Simulation summary

Compound & Symmetry & Case & Theory & Remark & Result \\
\hline
Cu2O & Pn-3m & Cl on O's site, charge +1, atom: Cu with 1 O at 1.83 Å and 1 Cl at 2.13 Å, 2.1 Å from the defect & r2SCAN ΔSCF & such values missed their lab check, which had only other elements & Cu 2p BE shift vs. pristine crystal 1.11 eV; Cu 2p initial-state CLS vs. defect-free bulk 0.89 eV; core-hole screening component of the copper 2p XPS chemical shift vs. the defect-free crystal 0.22 eV \\
Si (silicon) & - & B–Cu complex (B$_{\mathrm{Si}}$–Cu$_{\mathrm{i}}$), charge 0, atom: Cu with 1 B at 2.10 Å and 9 Si at 2.47 to 2.90 Å, part of the defect & r2SCAN ΔSCF & such values missed their lab check, which had only other elements; one k-point can split like atoms by about 0.3 eV & Cu 2p BE shift referenced to the Cu_i defect with charge +1 -0.34 eV; Cu 2p BE shift due to initial-state effects, relative to the Cu_i defect at q = +1 -0.23 eV; final-state screening term in ΔE$_{B}$(Cu 2p) relative to Cu_i(q = +1) -0.11 eV \\